DFT results

## O2 on amorphous SiO2 with 2.1 trimethylsiloxy (OSiMe3) and 2.1 OH groups per nm², undissociated, 0.69 molecules/nm²
RPBE-D3//r2SCAN+rVV10 results
remark: not checked against measurements; one small patch, and a learned potential made the glass; the surface is metastable, as it has a lower form; at best metastable, as a reacted form is lower in r2SCAN+rVV10
E_slab+ads − E_slab − E_ads,free: -0.15 eV

## rupture of the Si–N linkage upon OH⁻ attack on Si(NH2)F2–NHSiH3 (a molecular model of silicon nitride) in aqueous media, explicit solvation by 3 further H2O, 1 mol dm⁻³ etchant, by an associative mechanism
ωB97M-V/SMD//B3LYP-D4 results
remark: this method missed its lab check
ΔE_elec of the reactant complex vs. separated reactants: -45.0 kJ/mol
electronic energy of the first saddle point (Si–O bond making with H transfer) relative to the separated-reactant asymptote: -26.1 kJ/mol
electronic energy of intermediate 1 (adduct) referenced to the infinitely separated reactants: -130.5 kJ/mol
second-step (H transfer) transition-state electronic energy relative to the reactants at infinite separation: -62.7 kJ/mol
electronic energy of the addition intermediate Int2 relative to the separated-reactant asymptote: -71.7 kJ/mol
ΔE‡_elec (separated reactants → TS3, Si–N bond rupture with H transfer): -62.1 kJ/mol

## aqueous wet-etch step in which water breaks the Ge-H bond of the germanium model cluster Ge(GeH3)(OH)2-H, model with 3 extra explicit waters, reacting associatively in pure water
ωB97M-V/SMD//B3LYP-D4 results
remark: this method missed its lab check
ΔE_elec of the reactant complex vs. separated reactants: -36.2 kJ/mol
electronic energy of the first transition structure (Ge–O formation accompanied by 2 H transfers) measured from the reactants at infinite separation: 53.0 kJ/mol
electronic energy of the intermediate adduct with respect to the isolated reactants: 45.1 kJ/mol
relative electronic energy of TS2 (Ge–H scission with H transfer, separated reactants = 0): 106.4 kJ/mol
electronic energy of the post-reaction complex with respect to the separated reactants: -31.4 kJ/mol

## clean Ru(0001) surface, band of the Al-Cl stretch of Cl bonded to Al and Ru (one mode per cell) at the reacting site after the step AlCl3 → AlCl2* + Cl*, 1.0 nm² surface cell
DFT-PBEsol results
remark: such values missed their lab check in r2SCAN+rVV10; the product may have lower forms
harmonic frequency: 336 cm^-1